Within DFT (PBEsol), the band of the O-H stretch of OH bonded to Si (2 modes per cell) at the reacting site before the step O-H* + Si2Cl6 → O-Si(SiCl3)Cl2* + HCl (SiCl3 = trichlorosilyl) on OH-terminated amorphous SiO$_2$ (4.1 OH nm⁻²) (simulation cell of 1.5 nm²) (remark: one small patch, and a learned potential made the glass) is found to have a mean length of the stretching bonds of 0.970 Å.
The band of the antisymmetric Al-C stretch of CH3 bonded to Al (mixed with the rock of CH3 bonded to Al; one mode per cell) at the reacting site after the step Si-H* + AlMe3 → Si-AlMe2* + CH4 on H/Si(100)-(2×1) at 1 ML coverage (one H on each dimerized Si) (simulation cell of 1.2 nm²) was studied in r2SCAN+rVV10 (remark: the product may have lower forms), where its mean length of the stretching bonds equals 1.951 Å, its Cartesian force constant between the bond's two atoms (along the bond) equals 12.2 eV/Å² and its share of the named motion in the band equals 68 %.